At the LAK on r2SCAN geometries level, an O atom (neighbours Ga at 1.85 Å (which has 5 O), Zn at 2.01 Å (5 O), In at 2.20 Å (5 O), In at 2.26 Å (6 O); 2.84 Å from the defect) at an O vacancy (charge +1; the missing O was bonded to 2 In and 2 Ga; nearest metals Ga at 1.9 Å, In at 2.0 Å, In at 2.6 Å, Ga at 2.7 Å and Zn at 3.0 Å) in amorphous oxide with a metal composition of In:Ga:Zn = 2:3:1 (remark: not checked against measurements; a learned potential made the glass; this form is never the stable one in HSE06) shows an isotropic ¹⁷O hyperfine coupling of -45.5 MHz, a principal ¹⁷O hyperfine value (smallest in size) of -34.8 MHz, a principal ¹⁷O hyperfine value (middle in size) of -34.9 MHz and a principal ¹⁷O hyperfine value (largest in size) of -66.6 MHz.
According to r2SCAN + SOC, CsCl-type LuPd in Pm-3m, No. 221 (remark: not checked against measurements) has a Fermi surface area summed over both spins of 36.0 Å⁻², a mean Fermi velocity of 8.62 ×10⁵ m/s and a density of states at the Fermi level of 0.528 states/(eV atom).
At the ωB97X-D3(BJ) level, the activated complex through which TaF5 and SiCl4 exchange ligands in the gas phase to form TaClF4 and SiCl3F (on the singlet potential energy surface) shows a Ta-F distance (breaking bond) of 2.11 Å, a Ta-F Mayer bond order (breaking bond) of 0.41, a Si-Cl distance (breaking bond) of 2.38 Å, a Si-Cl Mayer bond order (breaking bond) of 0.61, a Ta-Cl distance (forming bond) of 2.48 Å and a Ta-Cl Mayer bond order (forming bond) of 0.63.
At the r2SCAN (VASP) level, V on Ge's site at the extrinsic stacking fault on (111) in Ge in Fd-3m (charge +1) (remark: the charge may not stay on the guest) shows a magnetic moment of V (on the site nearest the fault plane) of 2.10 μB and a magnetic moment of V (far from the fault) of 2.11 μB.
According to r2SCAN+rVV10, one Cr atom on free-standing monolayer 1H-MoS2 with a vacancy of one Mo and three of its S neighbours (cut from the upper face) (where it lands from above) (remark: this method missed its lab check) has a height above the sheet's mid-plane of 0.05 Å.
According to optB86b-vdW on r2SCAN geometries, Ni diffusion via vacancies in WC in P-6m2, No. 187 (substitutional on the W site, paired with V_W) (remark: the same calculation in r2SCAN missed its lab check) has an activation energy of diffusion at a fixed vacancy concentration of 2.91 eV.
At the HSE06 on r2SCAN geometries level, an O atom (bonded to 2 Ga and 1 Zn; 3.92 Å from the defect) at an O vacancy holding one H (charge +1; as H on metal; the missing O was bonded to 2 In and 1 Zn; nearest metals Zn at 2.1 Å, In at 2.1 Å, In at 2.1 Å, Ga at 3.0 Å and Zn at 3.5 Å) in amorphous InGaZnO4 (cooled at 3 K/ps) (remark: such values missed their lab check; a learned potential made the glass; the sign means little, as η is near 1) shows a quadrupole coupling C_Q of ¹⁷O of 4.99 MHz.
According to RPBE on rescaled r2SCAN geometries, a substrate-free layer, 0.91 nm thick, parallel to the (110) plane of MoSi2 in I4/mmm, No. 139 (thickness of 4 atomic planes) (remark: this method missed its lab check on elements' work functions) has a work function of 4.05 eV.
At the PBEsol level, an anatase TiO2 supercell of 8 formula units with 2 Ti replaced by La and 2 Li added interstitially (lowest-energy configuration found, relaxed to zero stress, space group P-1) (remark: not checked against measurements; the anatase cell is partly reconstructed) shows a lowest zone-center optical phonon (26-atom cell, no LO-TO splitting) of 50 cm-1 and a highest zone-center optical phonon (26-atom cell, no LO-TO splitting) of 828 cm-1.
At the r2SCAN-D4//ωB97X-D3(BJ) level, the gas-phase dissociative electron attachment e⁻ + BH2(CO) → BH(CO)⁻ + H (remark: not checked against measurements) shows a thermochemical threshold energy at 0 K of 2.65 eV.
According to PBEsol, Ru at the Σ5 (210)[001] symmetric tilt grain boundary in bcc Mo (1.13 solute atoms per nm²) (remark: the same calculation in r2SCAN missed its lab check) has a segregation energy from its most stable site in bulk Mo (negative if bound) (most stable site) of -0.92 eV.
According to r2SCAN-D4//ωB97X-D3(BJ), the process e⁻ + HfCl3(OAc) → HfCl3⁻ + OAc (DEA, gas phase) (remark: not checked against measurements) has a thermochemical threshold energy at 0 K of 4.24 eV.
At the r²SCAN level, an O atom (bonded to 3 In and 1 Zn; 3.85 Å from the defect) at interstitial H (charge -1; as a hydroxyl; nearest metals Zn at 2.2 Å, Zn at 2.4 Å, Zn at 2.4 Å, Zn at 2.4 Å and Zn at 2.4 Å) in a-In-Zn-O (cation ratio In:Zn = 1:3) (remark: not checked against measurements; a learned potential made the glass; it may ionize in a larger cell; metals trap two of the electrons, and in HSE06 such forms are almost never as stable as charge +1; without the cell's charged background, about 0.2 eV higher per unit of positive charge; with the core hole its sign may differ) shows an initial-state O 1s binding-energy shift (relative to its element's mean in the defect-free film) of 0.20 eV and an initial-state O 1s binding-energy shift (relative to the same atom without the defect) of -0.03 eV.
At the PBE0-D3(BJ)//ωB97X-D3(BJ) level, the dissociation of SbO2F into SbOF and O in the gas phase (remark: not checked against measurements) shows a bond dissociation energy at 0 K of 1.99 eV.
According to r2SCAN+rVV10//rev-vdW-DF2, adsorbed AlF2 on Ru(0001) (remark: the same calculation in rev-vdW-DF2 missed its lab check) has a formation energy (against Al(s), HF(g) and H2(g)) of -4.28 eV.
At the harmonic transition-state theory on RPBE//rev-vdW-DF2 level, the TiSi(210) surface reaction CHNH* → HCN* + H* (Si-terminated slab, cell edges b < c < a) shows a log10 of the forward rate constant in s⁻¹ (200 °C) of 0.9, a log10 of the forward rate constant in s⁻¹ (300 °C) of 3.1, a log10 of the forward rate constant in s⁻¹ (400 °C) of 4.7 and a log10 of the backward rate constant in s⁻¹ (300 °C, per site at unit coverages) of 3.9.
At the ωB97M-V//ωB97X-D3(BJ) level, gaseous ZrCl2(OtBu) (name: (tert-butoxo)dichlorozirconium) (remark: not checked against measurements) shows a vertical ionization energy of 7.20 eV, an adiabatic ionization energy of 6.96 eV, a vertical electron affinity of 0.84 eV, an adiabatic electron affinity of 0.95 eV and an anion vertical detachment energy of 0.99 eV.
At the dielectric-dependent range-separated hybrid r2SCAN level, adjacent Se vacancies on opposite sides of the layer in free-standing monolayer 1T-ZrSe2 (remark: a shallow level, mostly set by the cell's size; depends on the cell's size; the same atoms are lower as another defect; such values missed their lab check) shows a transition level above valence band (+1/0) of 1.31 eV, a transition level below conduction band (+1/0) of 0.51 eV and a transition level relative to the vacuum level (+1/0) of -5.18 eV.
According to rev-vdW-DF2, AlH(N(CH3)2)2 adsorbed on Al-terminated Al3Ti(110) has a Al-H bond length within the adsorbate of 1.78 Å.
According to HSE06 on r2SCAN geometries, an O atom (bonded to 3 Ga; 2.68 Å from the defect) (the higher in coupling of 2 such) at an O vacancy holding one H (charge -1; as H on metal; the missing O was bonded to 3 Ga; nearest metals Ga at 1.6 Å, Ga at 1.6 Å, Ga at 2.1 Å, Ga at 3.3 Å and Ga at 3.4 Å) in a-Ga2O3 (remark: such values missed their lab check; a learned potential made the glass; metals trap two of the electrons, and in HSE06 such forms are almost never as stable as charge +1) has a quadrupole coupling C_Q of ¹⁷O of 6.81 MHz.
At the LDA level, wz-AlN:Y (16.7 at.% of cations) with Y in unbroken [0001] columns (unstrained Al40Y8N48 supercell) (remark: the same calculation in r2SCAN+rVV10 missed its lab check) shows an optical permittivity perpendicular to c of 5.09 and an optical permittivity along c of 5.12.
At the transition-state theory on rev-vdW-DF2//r2SCAN+rVV10 level, the reaction O-H* + Ru(tmm)(CO)3 → O-Ru(CO)3(tmm·H)* (Ru(tmm)(CO)3 = tricarbonyl(trimethylenemethane)ruthenium) at a full inhibitor layer of bis(dimethylamino)dimethylsilane (bound by SiMe2(NMe2)2 + H* → SiC4H12N* + C2H7N; 2.0 per nm²), less one molecule per cell, on amorphous TiO2 with 4.1 OH/nm² (cell footprint 1.46 nm², gas pressure set to 10 Pa) (remark: not checked against measurements; one patch of a glass that a learned potential made; the product can fall back, so it assumes a further step that takes 1 s; with estimated vibrations) shows a log10 of the net rate per site in s⁻¹, ignoring competing reactions (150 °C) of -8.1, a log10 of the net rate per site in s⁻¹, ignoring competing reactions (250 °C) of -9.2 and a log10 of the net rate per site in s⁻¹, ignoring competing reactions (350 °C) of -9.9.
According to HSE06, F on O's site next to a vacancy of O in monoclinic HfO2 in P21/c (charge 0, spin 1/2, on the O site with 4 Hf at a mean 2.20 Å and the O site with 3 Hf at a mean 2.08 Å, about C1 symmetry, nucleus: F with 3 Hf at 2.13 to 2.26 Å, part of the defect, 2.21 Å from the atom with the most spin) (remark: in a test radical the isotropic part was over 25% off the all-electron value) has an isotropic ¹⁹F hyperfine coupling a of 31.5 MHz and an axial ¹⁹F hyperfine coupling b (A∥ = a + 2b) of 21.9 MHz.
According to r²SCAN, a C vacancy near the interface of SiO2 on 4H-SiC(11-20) (in 4H-SiC, 2.2 Å from interface 2, site coordinated by 4 Si) (remark: one site in one model; the defect moves or rebonds away from this site; the same calculation in HSE06 missed its lab check) has a transition level above valence band of 4H-SiC (+1/0) of 1.29 eV.
According to PBE0-D3(BJ), the gas-phase reaction ReCp(CO)3 → ReCp(CO)2 + CO (remark: not checked against measurements) has a bond dissociation enthalpy at 298 K of 304.7 kJ/mol and a reaction entropy at 298 K and 1 bar of 150 J/(mol K).
According to r²SCAN, the (B(Si)–O(i)) defect complex in diamond cubic Si in Fd-3m, No. 227 (q = -1) (remark: such values missed their lab check; one k-point can split like atoms by about 0.3 eV; the frozen core may make Si's shifts 10 to 20% too large) has an initial-state Si 2p binding-energy shift from the perfect crystal (mean over 2 atoms 3.7 Å from the defect's centre) of -0.46 eV, an initial-state Si 2p binding-energy shift from the perfect crystal (one atom 4.4 Å from the defect's centre) of -0.32 eV, an initial-state Si 2p binding-energy shift from the perfect crystal (mean over 2 atoms 4.5 Å from the defect's centre) of -0.34 eV, an initial-state Si 2p binding-energy shift from the perfect crystal (one atom 4.7 Å from the defect's centre, the lower in value of 2 sorts there) of -0.38 eV, an initial-state Si 2p binding-energy shift from the perfect crystal (one atom 4.7 Å from the defect's centre, the higher in value of 2 sorts there) of -0.29 eV and an initial-state Si 2p binding-energy shift from the perfect crystal (one atom 5.1 Å from the defect's centre) of -0.37 eV.
At the ωB97M-V//ωB97X-D3(BJ) level, the MoCl⁺ + I + 2e⁻ channel in electron ionization of gaseous MoClI (remark: not checked against measurements; includes a large, rough spin-orbit shift) shows a thermochemical threshold energy at 0 K of 10.56 eV.
According to PBEsol, Ba3Hf2O7 in the Ruddlesden-Popper structure ((001) film biaxially strained by 0%, I4/mmm structure, indexed on the parent RP cell with a ≤ b, single domain, clamped at constant strain, 0 K) (remark: not checked against measurements) has a permittivity between fields of ±1 MV/cm (normal to the film) of 23.3, a polarization induced by 1 MV/cm (normal to the film) of 1.97 μC/cm² and an energy density stored at 1 MV/cm (normal to the film) of 0.99 J/cm³.
At the HSE06 on r2SCAN geometries level, an O atom (bonded to 3 Ga and 1 Zn; 3.50 Å from the defect) at interstitial H (charge +1; as a hydroxyl; nearest metals Zn at 2.4 Å, Ga at 2.6 Å, Ga at 2.6 Å, Zn at 2.8 Å and Zn at 2.8 Å) in a-Ga-Zn-O (cation ratio Ga:Zn = 5:1) (remark: such values missed their lab check; a learned potential made the glass) shows a quadrupole coupling C_Q of ¹⁷O of 2.48 MHz.
According to LDA, anatase TiO2 with 2 Nd for Ti and 1 O vacancy in 8 formula units (lowest arrangement found, stress-free, space group P1, the ideal anatase cell's axes a ≤ b) (remark: the same calculation in PBEsol on the r2SCAN+rVV10 structure missed its lab check; the anatase cell is probably only metastable; the anatase cell is partly reconstructed) has an optical permittivity along a of 5.29, an optical permittivity along b of 5.00 and an optical permittivity along c of 5.05.
According to LAK on r2SCAN geometries, an O atom (bonded to 2 In and 2 Zn at 1.96 to 2.20 Å) in a-In-Zn-O (cation ratio In:Zn = 2:1) (non-defective cell, melt-quench realization 1) (remark: such values missed their lab check; a learned potential made the glass) has a quadrupole coupling C_Q of ¹⁷O of -0.84 MHz.
According to r2SCAN+rVV10, the reaction O-H* + Si(nPr)(OMe)3 → O-Si(nPr)(OMe)2* + MeOH (Si(nPr)(OMe)3 = trimethoxy(propyl)silane) on methylated amorphous SiO2 (a model of SiOCH), with 2.8 Si-CH3 and 1.4 OH per nm² (1.45 nm² cell) (remark: not checked against measurements; one patch of a glass that a learned potential made; the slab may have a lower form) has a reaction energy (from the separated reactants to the adsorbed products) of -1.01 eV, a reaction energy (from the separated reactants to the separated products) of -0.67 eV and a desorption energy of the gaseous product of 0.34 eV.